Simulation summary

Q: What does r²SCANh give for Ga4GeTe4 in No. 9?
A: The volume is 29.3 Å^3/atom.

Task: estimate the DFT (r2SCAN) result for Al2S3 in No. 44.
Answer: volume 21.9 Å^3/atom